Calculated properties

Task: estimate the r²SCAN on HSE06 geometries result for the Tiᵢ defect in zinc-blende gallium arsenide (F4̄3m) (charge +2, spin 1, about C3v symmetry, nucleus: As with 4 Ga at 2.48 to 2.52 Å and 1 Ti at 2.87 Å, 2.87 Å from the atom with the most spin, mean of 3 alike).
Answer: quadrupole coupling eQVzz/h of ⁷⁵As -25.8 MHz and net spin on the atom (in its Voronoi cell) 0.062 electrons